Computed values

Crystal	Symmetry	Method	Result
SrPtGa intermetallic	P2₁3, cubic	DFT (r2SCAN)	shear modulus 13.0 GPa; modulus of elasticity in tension 36.6 GPa; transverse contraction ratio 0.41; crystallographic density D_x 7.77 g/cm^3; incompressibility K 64.2 GPa; elastic anisotropy (universal index) 0.52
BaEr₂S₄ (barium erbium sulfide)	Pnma, orthorhombic	DFT (r2SCAN)	effective mass of electrons 0.50 m_e
Rh₂IrS₆ (rhodium iridium sulfide)	C2/m, monoclinic	DFT (r2SCAN)	shear modulus 72.1 GPa; modulus of elasticity in tension 181 GPa; transverse contraction ratio 0.25; crystallographic density D_x 6.66 g/cm^3; incompressibility K 115 GPa; elastic anisotropy (universal index) 0.59
Sr₂GaTaO₆ (strontium gallium tantalate)	I4/m, tetragonal	GW (G₀W₀@r²SCAN)	theoretical bandgap 6.3 eV
CuSe4S2Br2	P-1	r²SCAN+rVV10	enthalpy of formation -0.1 eV atom⁻¹
CuPt-ordered Ga₀.₅Al₀.₅As	-	DFT (r2SCAN)	shear modulus 46.2 GPa; modulus of elasticity in tension 115 GPa; transverse contraction ratio 0.24; crystallographic density D_x 4.48 g/cm^3; incompressibility K 74.2 GPa; elastic anisotropy (universal index) 0.47
Na₂Cr₃NbSe₈ (sodium chromium niobium selenide)	P2/m, monoclinic	DFT (r2SCAN)	total magnetic moment per atom 0.0 μ_B/atom
LaHfSb	I4/mmm	r²SCAN+rVV10	theoretical bandgap 0.0 eV